Formula, Space group, Case, Method, Remark, Result
second transition state in the aqueous oxidation of the Si-C bond of Si(OSiH3)(OH)2-CH3 (a cluster model of a low-k organosilicate) by H2SO5, -, "3 further explicit waters, etchant at 1 mol/L, its parts already together, multistep oxidation; at this point: C-O forms, Si-C breaks, O-O breaks and 2 H transfers", B3LYP-D4/C-PCM, -, Si–C distance to the leaving group 1.998 Å; absolute value of the imaginary frequency 561 cm-1
beta-Si₃N₄, P6₃/m, "Agᵢ center, charge 0, spin 1/2, about C3h symmetry, nucleus: N with 3 Si at 1.73 to 1.74 Å, 5.42 Å from the atom with the most spin, mean of 6 alike", r2SCAN on HSE06 geometries, in a test radical the isotropic part was over 25% off the all-electron value, ¹⁴N Fermi contact hyperfine constant 1.94 MHz; ¹⁴N dipolar HFCC A_dip (A∥ = A_iso + 2A_dip) 0.10 MHz
Al-site-doped AlP (F-43m) with 3.8×10²⁰ Si atoms per cm³ (1.56% of that sublattice), -, "neutral dopants on a regular lattice, r2SCAN cell of the dopant-free crystal, SOC off", TASK on r2SCAN geometries, the same calculation in HSE06 missed its lab check, Fermi energy referenced to the VBM 2.672 eV; optical effective mass of electrons m*_opt 0.387 m_0; ωp (unscreened) 1.16 eV
a 4-atom Cu cluster on α-cristobalite SiO2(101) with 4.9 single silanols per nm², -, "lowest form found, unreacted with the surface", rev-vdW-DF2, the same calculation in r2SCAN+rVV10 missed its lab check; the intact adatom is only metastable; the flat form isn't level, energy per atom to break the cluster up completely into isolated adatoms on the surface 1.37 eV
In_As near the HfO₂/InAs(001) interface with In termination of the InAs, -, "1.1 Å into the InAs from interface 2, the lower cation-terminated (001) face of InAs against HfO2, at a site bonded to 4 In", hybrid DFT (HSE06), one site in one model; its depth differs with its charge, "total spin magnetization in charge state +1 1 μ_B; nearest-neighbor distance of the In atom, to In, charge state +1 2.778 Å; partial charge of the indium atom from intrinsic atomic orbitals, charge state +1 -0.02 e; largest atomic Hirshfeld spin population, on In, charge state +1 0.26 μ_B"
one additional He atom incorporated in an amorphous TiN matrix, -, mean of the model structures, r2SCAN on a learned potential's geometries, "a learned potential made the glass; too high, as those sites weren't relaxed in DFT", median ΔE of the other sites relative to the lowest-energy site 1.54 eV
"bare Si(100), with buckled dimers (p(2×2))", -, "band of the C-C stretch of CH bonded to two C and Hf (mixed with the rock of CH3 bonded to N; the lower in wavenumber of 2 such; one mode per cell) at the reacting site after the step HfCp(NMe2)3 → Hf(C5H5)(NMe2)2* + NMe2*, 1.2 nm² cell", DFT (PBEsol), the product may have lower forms, wave number (harmonic) 1128 cm-1
clean Al(111), -, "C atom (bonded to 2 F, and to 2 Al of the surface) of intact adsorbed CF2, adsorbed at an areal density of 0.91/nm²", r2SCAN ΔSCF on r2SCAN+rVV10 geometries, "its lab check passed, but had no case like this; at best metastable, as a reacted form is lower", "C 1s BE (vs. EF, one-point calibration to experiment) 286.02 eV"
W, Im3̄m, "ordered Os-for-W substitution (1 per 16 W sites), uncharged W₁₅Os ordered cell, symmetry Pm-3m, pulled along [100] under uniaxial stress", DFT (r2SCAN), -, "ε_trans (⊥ load, ⊥ [010]) at ε_axial = +1% -0.3 %; ε_trans (⊥ load, ⊥ [010]) at ε_axial = +2.5% -0.7 %; ε_trans (⊥ load, ⊥ [010]) at ε_axial = +5% -1.4 %; ε_trans (⊥ load, ⊥ [010]) at ε_axial = +7.5% -2.1 %; ε_trans (⊥ load, ⊥ [010]) at ε_axial = +10% -2.9 %; ε_trans (⊥ load, ⊥ [010]) at ε_axial = +12.5% -3.7 %"
one Al adatom at the triangular-microfaceted B step of the Mg(0001) surface, -, -, DFT (PBEsol), "the same calculation in r2SCAN+rVV10 missed its lab check on barriers; the adatom is metastable, as it's lower once it enters or rearranges the surface", "terrace hopping barrier, upper terrace 0.021 eV; Ea for hopping along the step foot 0.245 eV; step-descent barrier by hopping, from the upper step edge 0.401 eV; ESB for a descending hop (descent transition state relative to terrace transition state) 0.380 eV; interlayer diffusion barrier by the exchange (push-out) mechanism, from the upper step edge 0.011 eV; saddle-point energy for step descent by exchange relative to the terrace-diffusion saddle point -0.010 eV"
bulk MgF2, P42/mnm, etch reaction MgF2(s) + 2 THF(g) → MgF2(THF)2(g), rev-vdW-DF2//r2SCAN+rVV10, only r2SCAN+rVV10 has a lab check's verdict, energy change of the overall reaction per etched atom 1.63 eV
Ge DB backed by three Ge atoms near the Ge(001)/GeO₂ interface, -, "1.5 Å into the Ge from interface 2, total charge -1, reaction: Ge-H → bare Ge + H in a nearby bond", HISS, one path at one site in one model; the bonds that change differ from those named; the products have a lower arrangement; not checked against measurements, activation energy of the reverse reaction 0.31 eV